{"formula": "Ti2SiGe", "sg": "Pmmm", "xc": "PET-MAD-S 1.6 (machine-learned potential)", "bulk modulus K [GPa]": 125}
{"formula": "Be2Fe2CoNiSi2", "sg": "P-4m2", "case": "2 + 2 superlattice", "xc": "DFT-PBEsol", "ρ [g/cm3]": 6.658, "mean nearest-neighbour distance [angstrom]": 2.292, "cell length a [angstrom]": 3.771, "unit cell dimension c [angstrom]": 10.65, "mean Co–neighbor distance (8 nearest neighbors) [angstrom]": 2.293, "mean Ni–neighbor distance (8 nearest neighbors) [angstrom]": 2.324}
{"formula": "TaS2", "case": "nanosheet", "xc": "DFT (LDA)", "DOS within ~0.2 eV of EF [states/eV per atom]": 0.730}
{"formula": "CaH2", "sg": "Fm-3m", "xc": "PBE+D3(BJ)", "longitudinal sound velocity vl (polycrystalline) [km s⁻¹]": 7.103, "polycrystalline shear wave velocity [km s⁻¹]": 4.306, "Debye characteristic temperature from elastic data [K]": 605.6}
{"formula": "La2MnCoGe2", "sg": "P-4m2", "xc": "SevenNet-l3i5 (machine-learned potential)", "C44 [GPa]": 9.18, "Γ-point frequency of the computational cell's topmost phonon branch [1/cm]": 226.4}
{"formula": "Ga4P2AsSb", "sg": "I-4", "xc": "DFT-PBEsol", "hole conductivity effective mass (directional harmonic mean) [m₀]": 0.145}
{"formula": "ZrTiSi2N4O2", "sg": "P1", "case": "periodic 1/1 multilayer", "xc": "SevenNet-l3i5 (machine-learned potential)", "ΔHf [eV/atom]": -1.76}
{"formula": "WAs", "sg": "P63mc", "xc": "DFT (LDA)", "DOS within ~0.4 eV of EF [states/eV per atom]": 0.951}
{"formula": "Li2VSe2", "sg": "Fmm2", "xc": "SevenNet-l3i5 (machine-learned potential)", "average volume per atom [A^3/atom]": 20.6}
{"formula": "GaAlAsP", "sg": "Pc", "case": "2 + 2 superlattice", "xc": "DFT-PBEsol", "average volume per atom [A^3/atom]": 21.5}
{"formula": "infinite-layer SrCoO2", "xc": "DFT-PBE", "magnetization M [Bohr magnetons per atom]": 0.52}
{"formula": "Hf3Zr3C2N2", "sg": "R3", "case": "periodic 2/2 multilayer", "xc": "DFT-PBEsol", "theoretical Eg [eV]": 0.00}
{"formula": "ordered MoS1.5Se0.5", "sg": "P3m1", "xc": "GFN1-xTB (tight binding)", "remark": "doubtful: it relaxed to a cell whose proportions differ from the given one's by over 8%", "average volume per atom [A^3/atom]": 18.5}
{"formula": "YFeCuNi3", "sg": "P-6m2", "xc": "MACE-MPA-0 (machine-learned potential)", "shear modulus (VRH average) [GPa]": 64.80, "Young's modulus (Voigt–Reuss–Hill average) [GPa]": 169.0, "C11 [GPa]": 223.0, "C12 [GPa]": 100.2, "C13 [GPa]": 94.80, "C33 [GPa]": 272.2}
{"formula": "Sc4AlGaN6", "sg": "P4/mmm", "case": "periodic 1/1 multilayer", "xc": "DFT-PBEsol", "ΔHf [eV/atom]": -1.57}
{"formula": "WS2", "case": "sheet, two layers, turned 180°, S over S", "xc": "DFT (LDA)", "CBM depth below vacuum [eV]": 4.08}